Simulation summary

Compound	System	Theory	Average Si–F bond length [Å]	Shortest Si···F contact between neighbouring molecules [Å]	Closest approach of fluorine atoms in different molecules [Å]
SiF₄ as a crystalline solid	molecular crystal, space group I-43m, 1 formula unit per primitive cell, hypothetical packing copied from the Ge analogue	rev-vdW-DF2	1.582	3.12	2.99